{"formula": "NH2/H-terminated AlN(10-10) (one NH2 on each surface Al, one H on each surface N)", "case": "band of the rock of NH2 bonded to Al (6 modes per cell), lateral cell size 0.9 nm²", "xc": "rev-vdW-DF2", "mean harmonic wavenumber weighted by IR intensity [1/cm]": 726}
{"formula": "reaction Al(CH3CH(CH2)CH3)3Cl* + Cu* → Al(CH3CH(CH2)CH3)2Cl* + Cu(CH3CH(CH2)CH3)* on Al-terminated θ-CuAl2(001)", "xc": "optB88-vdW//rev-vdW-DF2", "remark": "the same calculation in rev-vdW-DF2 missed its lab check; the surface itself rearranges; the saddle is only one stage's, and another may be higher; DFT didn't follow the whole path; the saddle is mainly another motion than the bond's breaking", "E_act vs. separately adsorbed reactants [eV]": 0.49}
{"formula": "pristine NiSi(010) in the Pnma setting with b as the smallest lattice parameter", "case": "C atom (bonded to 3 H and Pt; C-Pt 2.11 Å) of intact adsorbed Pt(MeCp)Me3, 0.89 nm⁻² coverage", "xc": "r2SCAN ΔSCF on r2SCAN+rVV10 geometries", "remark": "its lab check passed, but had no case like this; the thin slab distorts; the surface is metastable, as it has a lower form; partly dissociated, with a bond stretched by over 18%; at best metastable, as a reacted form is lower; a charge-transfer final state, so the main line may lie higher", "BE(C 1s) relative to the Fermi edge with single-line experimental calibration [eV]": 283.15}
{"formula": "C", "sg": "Fd-3m", "case": "H on C's site, charge +1, H relaxed off the site, no free-carrier scattering, 1e20 defects/cm³", "xc": "r2SCAN + T-matrix and Boltzmann transport", "remark": "this method missed its lab check on dopants that give free carriers", "lattice thermal conductivity κ_L at 200 K [W m⁻¹ K⁻¹]": 1330, "lattice thermal conductivity κ_L at 400 K [W m⁻¹ K⁻¹]": 512, "lattice thermal conductivity κ_L at 600 K [W m⁻¹ K⁻¹]": 411}
{"formula": "gas-phase reaction Al(CH3CH(CH3)O)(CH3)2 + HOSiH2OSiH2OH → Al(OSiH2OSiH2OH)(CH3)2 + CH3CH(CH3)OH", "case": "second reactant: a molecular model of a pair of neighbouring silanols; surface modeled: silica", "xc": "ωB97X-D3(BJ)", "first reactant's reacting Al–O bond length [angstrom]": 1.70, "Mayer's bond order for the reacting aluminum-oxygen bond in the first-listed reactant": 1.14, "Hirshfeld charge of Al in the first reactant [e]": 0.61, "H–O bond length (reacting bond, second reactant) [angstrom]": 0.97, "Mayer bond order (MBO) of the reactive H–O bond in the second reactant": 0.93}
{"formula": "clean Cu(111) surface", "case": "(cyclopentadienyl)tris(dimethylamido)hafnium adsorbed on a full inhibitor layer of trichloro(propyl)silane (bound by Si(nPr)Cl3 → SiC3H7Cl2* + Cl*; 2.0 per nm²), less one molecule per cell,, lateral cell area: 1.48 nm²", "xc": "transition-state theory on rev-vdW-DF2//r2SCAN+rVV10", "remark": "not checked against measurements; the inhibitors move aside, over an unknown barrier; with estimated vibrations", "Arrhenius activation energy of molecular desorption at 250 °C [eV]": 1.19, "log10 k_des (k_des in s⁻¹) for desorption of the intact molecule at 150 °C": 4.9, "log10 k_des (k_des in s⁻¹) for desorption of the intact molecule at 250 °C": 7.6, "log10 k_des (k_des in s⁻¹) for desorption of the intact molecule at 350 °C": 9.5}
{"formula": "amorphous In-Zn oxide (In:Zn = 1:5)", "case": "Zn atom (with a share of the trapped electrons; neighbours O at 1.95 and 2.03 Å; H at 1.78 Å; nearest metal Zn at 2.42 Å; 1.78 Å from the defect) at an O vacancy holding one H (charge -1; as H on metal; the missing O was bonded to 4 Zn; nearest metals Zn at 1.8 Å, Zn at 1.9 Å, Zn at 2.2 Å, Zn at 2.8 Å and Zn at 3.4 Å)", "xc": "HSE06 on r2SCAN geometries", "remark": "such values missed their lab check; a learned potential made the glass; it may ionize in a larger cell; metals trap two of the electrons, and in HSE06 such forms are almost never as stable as charge +1", "zinc-67 quadrupolar coupling C_Q [MHz]": 32.0, "η_Q": 0.52}
{"formula": "bare C54-TiSi2(001) surface relative to amorphous SiO2 (OH density 4.1 nm⁻²)", "case": "initial uptake of tetrakis(ethylmethylamido)hafnium with no inhibitor, under 10 Pa of precursor", "xc": "transition-state theory on optB88-vdW//r2SCAN+rVV10 (no better than guessing on published processes)", "remark": "r2SCAN+rVV10 missed its lab check on sticking probabilities; first steps on ideal surfaces, not a film's selectivity; one patch of a glass that a learned potential made; the slab has a lower form; this approach missed its lab check on selectivity; uptake on SiO2 may be too high; uptake on TiSi2(001) may be too high", "log₁₀ of the uptake-rate ratio of TiSi2(001) to SiO2 at 150 °C": 0.0, "log₁₀ of the uptake-rate ratio of TiSi2(001) to SiO2 at 250 °C": 0.0, "log₁₀ of the uptake-rate ratio of TiSi2(001) to SiO2 at 350 °C": 0.0}
{"formula": "rhombohedral bismuth telluride", "case": "bismuth-site carbon (CBi)", "xc": "DFT-HSE06", "remark": "this method missed its lab check", "lowest thermodynamically stable charge state [e]": -1}
{"formula": "dissociative ionization of gas-phase WH2F4 by electron impact to give WHF4⁺ + H + 2e⁻", "xc": "CCSD(T)//ωB97X-D3(BJ)", "remark": "not checked against measurements", "thermochemical threshold E_th(0 K) [eV]": 11.06}
{"formula": "ordered Ga0.125Al0.875N", "sg": "Cm", "case": "gallium-site lanthanum (LaGa), alloy with ordered site occupancies", "xc": "DD-RSH-CAM", "remark": "less sure for a partly filled d or f shell", "E(2+/+) - E_VBM [eV]": 0.43, "E_CBM - E(2+/+) [eV]": 5.55, "E(+/0) - E_VBM [eV]": 1.24, "E_CBM - E(+/0) [eV]": 4.75}
{"formula": "bare W(110) surface", "case": "ordered monolayer of the thiol C2H6S (R-SH → RS* + ½ H2, R = ethyl), 4.04 molecules per square nanometre, with 2 in the computational cell", "xc": "optB88-vdW on rev-vdW-DF2 geometries", "remark": "not checked against measurements; noisy by about 0.05 eV", "substrate work function before coating [eV]": 5.07}
{"formula": "bare RuAl(110) surface", "case": "Cl atom (in Cl2Si; bonded to Si; one of 2 alike) of reacted Si2Cl6 (split into Cl3Si2 (on Ru) and 3 × Cl (on Al and Ru)), 1.00 nm⁻² coverage", "xc": "PBEsol ΔSCF on r2SCAN+rVV10 geometries", "remark": "not checked against measurements; other products may be lower", "ΔBE(Cl 2p3/2) vs. Cl bonded to Si in Si2Cl6(g) (adsorbate-free surface work function Φ added) [eV]": -2.84}
{"formula": "hydroxylated monoclinic HfO2(001) (bridging OH density 7.6 nm⁻²)", "case": "band of the skeletal bend at OH bonded to two Hf (mixed with the antisymmetric Hf-O stretch of OH bonded to two Hf; bend of OH bonded to two Hf; one mode per cell) at the reacting site before the step O-H* + HfCl4 → O-HfCl3* + HCl, lateral cell size 1.1 nm²", "xc": "r2SCAN+rVV10", "remark": "not checked against measurements; less sure, as it couples to atoms that were held", "per-cell infrared absorption intensity for light polarized normal to the surface [km/mol]": 3.2}
{"formula": "clean Ru(0001) surface", "case": "bis(ethylcyclopentadienyl)ruthenium adsorbed on a full inhibitor layer of hexafluoroacetylacetone (enol) (bound by Hhfac → C5HO2F6* + ½ H2; 2.5 per nm²), less one molecule per cell,, lateral cell area: 1.57 nm²", "xc": "rev-vdW-DF2//r2SCAN+rVV10", "remark": "not checked against measurements", "ΔE_ads for the molecularly adsorbed state (negative = stable) [eV]": -0.96}
{"formula": "ZnTe", "sg": "F-43m", "case": "antiphase boundary on (110), after sliding sideways from the ideal structure, under 2% tensile biaxial strain in the plane", "xc": "DFT-r2SCAN", "remark": "not checked against measurements", "planar fault energy [mJ/m²]": 1127}
{"formula": "β-gallium oxide", "sg": "C2/m", "case": "pair made of gallium-site germanium and an oxygen vacancy (GeGa–VO), charge +1, on the O site with 3 Ga at 1.84 to 1.94 Å and the Ga site with 4 O at 1.84 to 1.87 Å, atom: O with 1 Ge at 1.84 Å and 2 Ga at 1.88 to 2.00 Å, 1.8 Å from the defect", "xc": "r2SCAN ΔSCF", "remark": "such values missed their lab check", "ΔE_B(O 1s) relative to the same site in the perfect lattice [eV]": 0.52, "O 1s core-level shift with respect to the site-averaged pristine bulk value [eV]": 0.64, "initial-state term of ΔE_B(O 1s) (defective minus perfect crystal, same site) [eV]": 0.76, "final-state contribution to the O 1s core-level shift relative to the same site in the perfect crystal [eV]": -0.24}
{"formula": "amorphous In-Ga-Zn oxide (In:Ga:Zn = 1:3:6)", "case": "O atom (bonded to 1 In, 1 Ga and 1 Zn; 3.73 Å from the defect) at an O vacancy holding one H (charge -1; as H on metal; the missing O was bonded to 1 Ga and 2 Zn; nearest metals Ga at 1.5 Å, Zn at 1.7 Å, Zn at 1.8 Å, Zn at 2.7 Å and Ga at 3.3 Å)", "xc": "LAK on r2SCAN geometries", "remark": "such values missed their lab check; a learned potential made the glass; metals trap two of the electrons, and in HSE06 such forms are almost never as stable as charge +1", "¹⁷O C_Q [MHz]": 4.50}
{"formula": "amorphous indium zinc oxide (In:Zn = 1:1 in atomic ratio) with interstitial hydrogen", "xc": "DFT-r2SCAN", "remark": "a learned potential made the glass; not checked against measurements; the RPA puts such levels lower in energy", "inter-sample SD of the (+1/-1) defect transition level from each charge state's minimum-energy site (non-hydride configurations excluded at q = -1) [eV]": 0.13}
{"formula": "a regular O atom near the interface of amorphous Al2O3 on β-Ga2O3(-201)", "case": "1.4 Å into the amorphous Al2O3 from interface 1, total charge +1, reaction: O-H → H on another O, sought towards the channel's middle", "xc": "r2SCAN + harmonic transition-state theory", "remark": "one path at one site in one model; only H's modes are counted; no tunnelling; not checked against measurements", "forward-rate isotope ratio, H over D, at T = 125 °C": 3.7, "forward-rate isotope ratio, H over D, at T = 400 °C": 2.3, "H/D KIE for the reverse step at 125 °C": 3.6, "H/D KIE for the reverse step at 400 °C": 2.3}
{"formula": "B at the coincidence interface of Ir(111) with O-terminated α-quartz SiO2(0001)", "case": "most stable interstitial site, one solute atom per 0.83 nm², matched at 13:4 surface cells, rotated by 13.9°, SiO2 strained by -0.4% and -0.4%", "xc": "DFT-r2SCAN", "remark": "not checked against measurements; an idealized interface, with no sites tried inside the SiO2; the partner has distorted; an atom of the other material was displaced", "impurity segregation energy, bulk Ir interstitial site as zero (negative = exothermic segregation) [eV]": -4.01}
{"formula": "gas-phase dissociative ionization e⁻ + Hthd → (CH3)3CC(OH)CHCO + tBu⁺ + 2 e⁻", "case": "parent molecule: 2,2,6,6-tetramethyl-3,5-heptanedione (enol)", "xc": "B2GP-PLYP-D3(BJ)//ωB97X-D3(BJ)", "remark": "this method's mean absolute error is over its lab check's limit", "thermochemical threshold E_th(0 K) [eV]": 10.21}
{"formula": "fluorinated monoclinic HfO2(-111), with 18.3 F per nm²", "case": "reaction Hf(C2H5)2* + F* + C2H6(g) → Hf(C2H5)3* + HF(g) at a top Hf atom (originally bonded to already come out onto the surface, 6.3 Å from its site, and has 6 F), in a rebuilt form of the surface, 1.31 nm² cell", "xc": "rev-vdW-DF2//r2SCAN+rVV10", "remark": "not checked against measurements; the surface has many rebuilt forms, and lower ones may exist; the surface is metastable, as it has a lower form", "reaction energy for uptake of the ligand [eV]": 2.56}
{"formula": "amorphous In-Zn mixed oxide with a molar In-to-Zn ratio of 1:3", "case": "In atom (bonded to 6 O at 2.12 to 2.30 Å) (the higher in coupling of 2 such), pristine structure from quench run 3", "xc": "r2SCAN with semicore states", "remark": "such values missed their lab check, which had only other elements; a learned potential made the glass", "¹¹⁵In C_Q [MHz]": 178}
{"formula": "anatase TiO2 with 4 Y for Ti and 2 O vacancies in 8 formula units", "case": "lowest arrangement found, stress-free, space group C2/c", "xc": "DFT-PBEsol", "remark": "not checked against measurements; the anatase cell is probably only metastable; the anatase cell is partly reconstructed", "frequency of the lowest optical mode at Γ in the 22-atom cell without LO-TO splitting [1/cm]": 48, "ω_max(Γ) (optical modes, 22-atom cell, no LO-TO splitting) [1/cm]": 896}
{"formula": "amorphous In-Ga-Zn oxide (In:Ga:Zn = 2:1:2)", "case": "O atom (bonded to 2 In, 1 Ga and 1 Zn; 3.00 Å from the defect) at an O vacancy holding two H (charge +2; as one H on metal and a hydroxyl; the missing O was bonded to 3 In and 1 Ga; nearest metals Ga at 1.8 Å, In at 2.3 Å, In at 2.5 Å, In at 2.5 Å and Ga at 3.6 Å)", "xc": "LAK on r2SCAN geometries", "remark": "such values missed their lab check; a learned potential made the glass", "¹⁷O C_Q [MHz]": 2.45}
{"formula": "Si(OMe)4 adsorbed on hydroxylated α-Al2O3(0001), with 15.3 bridging OH per nm²", "case": "coverage 0.73 per nm², intact", "xc": "r2SCAN+rVV10", "deformation energy of the substrate [eV]": 0.07, "E(adsorbate in adsorbed geometry) − E(relaxed free adsorbate) [eV]": 0.13, "adsorbate-slab interaction energy, excluding deformation energies [eV]": -1.06, "change in nonlocal dispersion energy on adsorption [eV]": -0.47}
{"formula": "V_O near the a-HfO2/a-InGaZn4O7 interface", "case": "0.8 Å into the amorphous HfO2 from interface 2, total charge 0, reaction: the O vacancy + H2 → 2 H on its cations", "xc": "r2SCAN+rVV10 + transition-state theory with a kT/h prefactor", "remark": "one path at one site in one model; not checked against measurements", "log10 of the ZPE-corrected reverse rate constant in s⁻¹ at 125 °C": 2.6, "log10 of the ZPE-corrected reverse rate constant in s⁻¹ at 400 °C": 7.1}
{"formula": "gas-phase reaction AlH2(N(CH3)2) → AlH2 + N(CH3)2", "xc": "rev-vdW-DF2//PBE0-D3(BJ)", "remark": "not checked against measurements", "ΔH_r(T = 298 K) [kJ mol⁻¹]": 379.2}
{"formula": "Y-doped polar orthorhombic Hf0.5Zr0.5O2 (Pca2₁) with Y on 6.25% of cation sites and charge-compensating vacancies on 1.56% of O sites", "case": "(001) layer, -2% biaxial strain, one quasi-random Hf15Zr15Y2O63 structure, lowest polarization-inversion path found with no constraint on the path, 32 formula units", "xc": "DFT-r2SCAN", "remark": "not checked against measurements; the path passes a structure below both polar states", "ferroelectric switching barrier [meV per formula unit]": 28.8}
{"formula": "V_O defect in amorphous In-Ga-Zn oxide, In/Ga/Zn = 1/2/1", "case": "sample #8, 171 atoms", "xc": "HSE06 (relaxed in HSE06) + transition-state theory with r2SCAN prefactors", "remark": "a learned potential made the glass; not checked against measurements; the highest saddle's energy is only estimated; corrected for the glass's own relaxation", "log10 of the defect diffusion coefficient in cm²/s at 100 °C, with the Fermi level at the CBM and trapping at charge 0": -21.1, "log10 of the defect diffusion coefficient in cm²/s at 200 °C, with the Fermi level at the CBM and trapping at charge 0": -16.7, "log10 of the defect diffusion coefficient in cm²/s at 300 °C, with the Fermi level at the CBM and trapping at charge 0": -13.8, "log10 of the defect diffusion coefficient in cm²/s at 400 °C, with the Fermi level at the CBM and trapping at charge 0": -11.8}
{"formula": "the gas-phase dissociative ionization e⁻ + Ni(CNMe) → Ni⁺ + CNMe + 2 e⁻", "case": "CNMe: methyl isocyanide", "xc": "PBE0-D3(BJ)//ωB97X-D3(BJ)", "remark": "not checked against measurements", "thermochemical threshold E_th(0 K) [eV]": 9.15}